Simulation summary

VBi<sub>2</sub>AsO<sub>8</sub> in C2, neutral H interstitial, simulation box of 24 atoms by DFT (PBE) (remark: doubtful) → largest spin moment on one atom 0.915 μB
hafnium tungsten oxide HfWO<sub>4</sub> in Cmmm, (100) surface plane, 13.5 Å thick layer by r2SCAN meta-GGA → work function 4.65 eV
ZrTiGe2Si2 in C2, (100) surface, 8.7 Å film by DFT (PBEsol) → density of states within about 0.2 eV of the Fermi level 0.495 states/eV per atom
alpha-strontium disilicide, (001) surface plane, 6.6 Å thick layer by DFT (PBE) → surface energy 0.82 J/m²
Hf3ZrCN3 in R3m, (11-20) surface, 6.5 Å film by r2SCAN meta-GGA → work function 3.26 eV
MnP-type tungsten phosphide in Pnma, (100) surface plane, 8.6 Å thick layer by DFT (PBEsol) → density of states within about 0.2 eV of the Fermi level 0.561 states/eV per atom
alpha-platinum dioxide in P-3m1, sheet, 1 layer thick by DFT-LDA → cleavage energy 0.22 J/m²
Sb4PO4Cl in C2/m by DFT (PBE) → formation energy -0.88 eV per atom
rhombohedral indium monoselenide, sheet, 1 layer thick by PBE+D3(BJ) → cleavage energy 0.30 J/m²
KNaTe in Pnma, (001) surface, 18.5 Å film by DFT (PBEsol) → surface energy 0.30 J/m²
Ni-Al compound NiAl<sub>5</sub> in Cmmm by SevenNet-0 (machine-learned potential) → formation energy -0.14 eV per atom
K2BrI in P4/mmm, (110) surface, 14.8 Å film by DFT (PBE) → ionization potential 5.25 eV